Calculated properties

Compound & Space group & System & Theory & Result \\
\hline
LiCdO2 & R-3m & (11-20) surface, 4.8 Å film & DFT-PBEsol & average distance from each atom to its closest neighbor 2.043 Å; film thickness (nucleus to nucleus) 3.179 Å; min. internuclear distance 1.894 Å \\
(100) LuNaSSe surface & I4$_{1}$md & 11.2 Å thick film & DFT-r2SCAN & average distance from each atom to its closest neighbor 2.693 Å; film thickness (nucleus to nucleus) 8.866 Å; min. internuclear distance 2.575 Å \\
ordered SnS$_{1.5}$Se$_{0.5}$ & C2/m & two-dimensional crystal, 2 layers thick & r²SCAN+D3(BJ) & average distance from each atom to its closest neighbor 2.592 Å; separation of the outermost nuclei along the surface normal 9.144 Å; average interlayer distance d 5.966 Å \\
matlockite (PbFCl) & - & (100) slab, 4.1 Å thick film & DFT-PBEsol & average distance from each atom to its closest neighbor 2.464 Å; film thickness (nucleus to nucleus) 2.506 Å; min. internuclear distance 2.290 Å \\
(11$\bar{2}$0) PbCdTe$_{2}$ surface & R$\bar{3}$m & 6.7 Å thick film & DFT-PBE & average distance from each atom to its closest neighbor 2.932 Å; film thickness (nucleus to nucleus) 4.570 Å; min. internuclear distance 2.805 Å \\
In2AlP2As & P3m1 & (11-20) surface, 8.3 Å film & DFT-PBE & average distance from each atom to its closest neighbor 2.474 Å; film thickness (nucleus to nucleus) 6.850 Å; min. internuclear distance 2.338 Å \\
(100) Nb$_{2}$V$_{2}$CN$_{3}$ surface & Imm2 & 4.3 Å thick film & DFT-PBEsol & average distance from each atom to its closest neighbor 1.996 Å; film thickness (nucleus to nucleus) 2.811 Å; min. internuclear distance 1.906 Å \\
(11$\bar{2}$0) AsP surface & R3m & 10.9 Å thick film & DFT-PBEsol & average distance from each atom to its closest neighbor 2.358 Å; film thickness (nucleus to nucleus) 9.304 Å; min. internuclear distance 2.324 Å \\